Simulation summary

CH3OH(ads) → CH2OH(ads) + H(ads) on the Ru(10-11) surface by harmonic transition-state theory on RPBE//rev-vdW-DF2 -> log10(k_f/s⁻¹) at 200 °C 5.5, log10(k_f/s⁻¹) at 300 °C 6.6, log10(k_f/s⁻¹) at 400 °C 7.4, log₁₀(k_−1/s⁻¹), reverse step, per site with θ = 1 for each reacting adsorbate, T = 300 °C 5.7, log10 of the reaction probability per gas-surface collision at 300 °C -7.9
L12 TiIr3 (space group Pm-3m) by r2SCAN + spin-orbit coupling (remark: not checked against measurements) -> ρλ at constant λ 8.63 ×10⁻¹⁶ Ω m²
reaction Al(acac)(CH3)2* → Al(acac)(CH3)* + CH3* on Mo(321), acac: acetylacetonate by r2SCAN+rVV10//rev-vdW-DF2 (remark: the same calculation in rev-vdW-DF2 missed its lab check; a stray imaginary mode, so a lower structure may lie near; the barrier may be far too high, as the path may not begin at the reactant's lowest pose; no saddle was found on the path) -> barrier along the proposed path, relative to the adsorbed reactant 0.66 eV, maximum energy along the proposed reaction path, relative to the gas-phase reactant -3.46 eV
α-quartz SiO2 (space group P3221), Ge on Si's site next to interstitial F, charge 0, spin 1/2, about C1 symmetry, nucleus: Si with 4 O at 1.61 to 1.62 Å, 4.29 Å from the atom with the most spin by r2SCAN on HSE06 geometries (remark: HSE06, which gave the structure, may spread the hole too far) -> atomic spin population (Voronoi partitioning) 0.000 electrons
clean W(110), reaction HfCl4 → HfCl3* + Cl* at a full inhibitor layer of butanoic acid (bound by nPrCOOH → C4H7O* + O* + ½ H2; 4.0 per nm²), 1.48 nm² cell by r2SCAN+rVV10 (remark: not checked against measurements; the inhibitors move aside, over an unknown barrier) -> reaction energy from the separated reactants to the adsorbed products -1.12 eV
beta-Si3N4, substitutional Be on the Si site by DD-RSH-CAM -> ZPL of the conduction-band-to-defect transition (initial charge state -1) 4.56 eV, relaxation energy for electron capture in charge state -1 1.02 eV, mean phonon energy ħω for electron capture at q = -1 95 meV, lower-bound estimate of the Huang–Rhys parameter S for electron trapping in charge state -1 10.7, classical activation energy for non-radiative electron capture by a centre of charge -1 3.07 eV, peak emission energy E_em for electron capture at charge -1 (if radiative) 3.54 eV
TiN (space group Fm-3m), V_Ti–B complex, B next to 3 N, including the vacancy's formation, B taken from α-rhombohedral B, removed Ti referred to the pure element by RPBE on rescaled r2SCAN geometries (remark: not checked against measurements) -> solution energy without ZPE correction 3.97 eV
amorphous In-Zn oxide (In:Zn = 1:3), O atom (bonded to 4 Zn; 3.57 Å from the defect) at interstitial H (charge -1; as a hydroxyl; nearest metals Zn at 2.2 Å, Zn at 2.3 Å, Zn at 2.4 Å, Zn at 2.6 Å and In at 2.8 Å) by LAK on r2SCAN geometries (remark: such values missed their lab check; a learned potential made the glass; it may ionize in a larger cell; metals trap two of the electrons, and in HSE06 such forms are almost never as stable as charge +1) -> ¹⁷O quadrupolar coupling constant C_Q 2.38 MHz
polar Pca2₁ phase of ZrO2 with 12.5 cat.% La and compensating vacancies on 3.12% of O sites, the La filling adjacent cation planes perpendicular to b in turn, stress-free, Zr28La4O62 cell, uniform polarization reversal with the polar and spacer layers swapping roles by r2SCAN+rVV10 -> volume per cation site at the transition state 35.36 Å3, computed VBM–CBM gap (at the transition state) 3.95 eV
SH⁻ formation from AlH(SH) by gas-phase DEA with loss of neutral AlH by B2GP-PLYP-D3(BJ)//ωB97X-D3(BJ) (remark: not checked against measurements) -> thermodynamic threshold energy at 0 K 0.46 eV
alpha-WB (space group I41/amd), r2SCAN structure by HSE06 -> mean Fermi velocity v_F 8.44 ×10⁵ m/s
perovskite SrTiO3, (001) film clamped to the lattice of SrRuO3, space group Cc, pseudocubic axes a ≤ b by PBEsol on r2SCAN+rVV10 geometries (remark: not checked against measurements; its symmetry isn't settled) -> ⟨Z*_aa⟩ of Sr 2.55 e, average Born dynamical charge of Sr along b 2.55 e, average c-axis Born charge of strontium 2.53 e, ⟨Z*_aa⟩ of Ti 6.99 e, average Born dynamical charge of Ti along b 6.98 e, average c-axis Born charge of titanium 7.23 e
Co at the Σ11 (113) symmetric tilt boundary about [1-10] in fcc Cu, substituting for Cu, 4.72 solute atoms per nm² by r2SCAN + Landauer transport (remark: this method missed its lab check on pure metals' clean boundaries; the solute hardly binds there; the solute's site lies off the boundary plane; the functionals differ widely on the added resistance; what a magnetic solute adds depends strongly on the functional; may not be converged) -> added area-specific resistance vs. the undoped boundary 0.0727 fΩ m², RA product 0.138 fΩ m², ⟨R⟩, average electron reflection probability 13.5 %, Landauer conductance per unit area 0.9810 ×10¹⁵ S/m²
Mg3Hg (space group P63/mmc), r2SCAN structure by r2SCAN + Boltzmann transport with a constant mean free path (remark: not checked against measurements) -> transverse ordinary magnetoresistance Δρ/ρ_0 (three-axis mean, B × mean free path = 100 T·nm) 1.7 %, transverse ordinary magnetoresistance Δρ/ρ_0 (three-axis mean, B × mean free path = 1000 T·nm) 55 %, orbital Δρ_∥/ρ_0 averaged over three axes at Bℓ = 100 T·nm 0.51 %, orbital Δρ_∥/ρ_0 averaged over three axes at Bℓ = 1000 T·nm 11 %
bare amorphous InGaZnO4, surface Zn atom (bonded to 3 O, and to Cl of the adsorbate; 1.7 Å below the adsorbate-free surface's top heavy atom) beside intact adsorbed InCl3, coverage 0.86 per nm² by r2SCAN ΔSCF on r2SCAN+rVV10 geometries (remark: its lab check passed, but had no case like this; one small patch, and a learned potential made the glass) -> Zn 2p3/2 binding energy shift relative to the substrate peak 0.50 eV, Zn 2p3/2 BE shift from the substrate line (initial-state part only) 0.47 eV, relaxation contribution to the Zn 2p3/2 chemical shift with respect to the substrate peak 0.03 eV
hydroxylated monoclinic HfO2 (-111) facet with 2.3 terminal OH and 2.3 μ-OH groups per nm², Al atom (bonded to O and 2 C, and to 2 O of the surface) of intact adsorbed AlMe2(OiPr), coverage 0.76 per nm² by HSE06 ΔSCF on r2SCAN+rVV10 geometries (remark: its lab check passed, but had no case like this; its calibration, in a metal, may not carry over) -> E_B(Al 2p3/2) (adsorbate-free surface E_vac = 0, calibrated to one experimental line) 78.25 eV
the gas-phase reaction La(NEtMe)3 + NH3 → La(NH2)(NEtMe)2 + HNEtMe by ωB97M(2)//PBE0-D3(BJ) (remark: not checked against measurements; the saddle lies below the separated products; the reactants first form a complex; the barrier from the reactants' complex may be much higher) -> one-step activation enthalpy at 298 K relative to the separated reactants -37.8 kJ mol⁻¹
H_i defect in amorphous In-Ga-Zn oxide, cation ratio In:Ga:Zn = 2:1:3, mean over sites by HISS (remark: a learned potential made the glass; not checked against measurements) -> thermodynamic transition level (+1/-1) below E_C (only the hydride considered at q = -1) -0.68 eV
the Σ27 (115)[1-10] symmetric tilt grain boundary in CsCl-type IrAl by PBEsol (remark: not checked against measurements) -> separation energy 4.01 J/m2
amorphous In-Ga-Zn oxide (In:Ga:Zn = 1:1:2), Zn atom (bonded to 4 O; to 5 O without the defect; 2.53 Å from the defect) at an O vacancy (charge +2; the missing O was bonded to 1 In, 1 Ga and 2 Zn; nearest metals Zn at 1.8 Å, In at 2.3 Å, Zn at 2.5 Å, Zn at 3.0 Å and Ga at 3.1 Å) by r²SCAN (remark: not checked against measurements; a learned potential made the glass; includes a lasting rearrangement of the glass; without the cell's charged background, about 0.2 eV higher per unit of positive charge; with the core hole its sign may differ) -> initial-state Zn 1s binding energy relative to the average for zinc in the defect-free film -0.04 eV, initial-state ΔBE(Zn 1s) vs. the same atom without the defect 0.13 eV
R-stacked bilayer WS2 sliding from the AbA BcB to the AbA CaC configuration, at -2% biaxial strain, sites lettered from the bottom, anions in capitals by HSE06-D3(BJ) on r2SCAN+rVV10 geometries (remark: not checked against measurements) -> change in the electrostatic potential offset (upper vacuum plateau minus lower) 84.0 mV, 2D ferroelectric polarization (half the magnitude of the out-of-plane dipole change per area on switching) 0.372 pC/m
gas-phase oxidative addition Ir(EtCp) + CH4 → IrH(EtCp)(CH3) by PBE0-D3(BJ)//ωB97X-D3(BJ) (remark: the same calculation in ωB97M-V missed its lab check on activation energies; strong spin-orbit coupling is left out) -> enthalpy of the singlet transition state for step 2 of 2 relative to the separated reactants at 298 K -57.2 kJ mol⁻¹
the reaction CH3N* → CH3* + N* on Si-terminated tetragonal WSi2(112) by RPBE//rev-vdW-DF2 -> forward barrier E_a,fwd, referenced to the adsorbed reactant 1.87 eV
Ba2ZrO4 in the Ruddlesden-Popper structure, (001) film at +2% biaxial strain, space group P42/ncm, the ideal Ruddlesden-Popper cell's axes a ≤ b by PBEsol (remark: the same calculation in PBEsol on the r2SCAN+rVV10 structure missed its lab check) -> a-axis high-frequency permittivity ε_∞ 4.48, ε_∞ (E ∥ b) 4.48, ε_∞ (E ∥ c) 4.62
the gas-phase reaction Al(CH3)3 + Si(OH)(CH3)(OSiH3)2 → Al(OSi(CH3)(OSiH3)2)(CH3)2 + CH4, second reactant: a molecular model of a silanol beside a methyl; surface modeled: a low-k organosilicate by transition-state theory with Eckart tunneling on PBE0-D3(BJ)//ωB97X-D3(BJ) (remark: not checked against measurements; overstated, as the saddle lies below the reactants) -> base-10 logarithm of the limiting high-pressure rate constant k_∞ in cm³ molecule⁻¹ s⁻¹ at 100 °C -11.5, base-10 logarithm of the limiting high-pressure rate constant k_∞ in cm³ molecule⁻¹ s⁻¹ at 200 °C -12.5, base-10 logarithm of the limiting high-pressure rate constant k_∞ in cm³ molecule⁻¹ s⁻¹ at 300 °C -13.1, base-10 logarithm of the limiting high-pressure rate constant k_∞ in cm³ molecule⁻¹ s⁻¹ at 400 °C -13.5
amorphous InZnO_x (In/Zn = 1/1), O atom (bonded to 4 In; 2.85 Å from the defect) at interstitial H (charge +1; as a hydroxyl; nearest metals In at 2.3 Å, Zn at 2.5 Å, In at 2.6 Å, In at 2.6 Å and In at 2.9 Å) by r²SCAN (remark: not checked against measurements; a learned potential made the glass; without the cell's charged background, about 0.2 eV higher per unit of positive charge; with the core hole its sign may differ) -> initial-state O 1s binding energy relative to the average for oxygen in the defect-free film 0.18 eV, initial-state ΔBE(O 1s) vs. the same atom without the defect 0.03 eV
self-supporting (001)-cut sheet of tetragonal anatase (I41/amd) TiO2 made up of 6 layers of cations, 2×2 cell, with 3 × (O replaced by NH) on each face per 57 Å² cell by r2SCAN+rVV10 (remark: not checked against measurements) -> average bond length in cation layer 1 from the surface (averaged over both surfaces) 1.916 Å, average bond length in cation layer 2 from the surface (averaged over both surfaces) 1.951 Å, average bond length in cation layer 3 from the surface (averaged over both surfaces) 1.945 Å
otherwise H-terminated Si(001)-2×1, band of the antisymmetric Si-H stretch of SiH3 bonded to Si (4 modes per cell) at the reacting site after the step Si2H6(g) → SiH3* + SiH3* (at the two atoms of one dimer (bare Si and bare Si)), 2.4 nm² cell by r2SCAN+rVV10 (remark: not checked against measurements; this method's intensities are noisy on Si and Ge, and weak ones by twofold or more; the product may have lower forms) -> IR intensity per cell from the dynamic dipole normal to the surface 11 km/mol
3C-SiC (space group F-43m), B on Si's site, charge -1, no free-carrier scattering by r2SCAN + T-matrix and Boltzmann transport (remark: this method missed its lab check on dopants that give free carriers; the defect's scattering is probably a little low) -> threshold defect concentration (10% decrease in lattice thermal conductivity κ_lat, 300 K) 4.7e+19 cm⁻³, threshold defect concentration (50% decrease in lattice thermal conductivity κ_lat, 300 K) 9.6e+20 cm⁻³
corundum (Al2O3), substitutional Nb on the Al site, charge -1, 3 unpaired electrons, no free-carrier scattering, 1e20 defects/cm³, 300 K, relaxation-time approximation by PBEsol (partly with r2SCAN force constants) + T-matrix and Boltzmann transport (remark: the same calculation in r2SCAN missed its lab check on dopants that give free carriers; the defect's scattering is probably a little low; leaves out scattering by the defect's spin or reorientation) -> frequency below which phonons carry 50% of the heat 3.9 THz, phonon mean free path (MFP) at which cumulative κ reaches 50% of the total 37 nm
gas-phase dissociative ionization e⁻ + SnMe3(OPh) → SnMe3 + OPh⁺ + 2 e⁻ by B2GP-PLYP-D3(BJ)//ωB97X-D3(BJ) (remark: not checked against measurements) -> thermodynamic threshold energy at 0 K 11.56 eV
AlB2 (space group P6/mmm), r2SCAN structure by LAK + Boltzmann transport with a constant mean free path (remark: the same calculation in r2SCAN missed its lab check) -> 1/(e·abs(mean R_H)) at 295 K 4.92 ×10²² cm⁻³, Hall mobility at 295 K divided by the mean free path in nm 1.39 cm2/V·s